First-principles data

Sn3Al3Zn6Zr4 [Fmmm] | r2SCAN (remark: doubtful) | ΔE_mix vs. Pmmm Zr2Zn3Al3 and Pmmm Zr2Zn3Sn3: -33.32 meV per atom
SnAl2Zn3Zr2 [F222] | OFR2 (remark: doubtful: it includes the strain energy of another functional's geometry) | ΔE_mix vs. Pmmm Zr2Zn3Al3 and Pmmm Zr2Zn3Sn3: -23.06 meV per atom
Sn5AlZn6Zr4 [Fmmm] | OFR2 (remark: doubtful: it includes the strain energy of another functional's geometry) | ΔE_mix vs. Pmmm Zr2Zn3Al3 and Pmmm Zr2Zn3Sn3: -3.613 meV per atom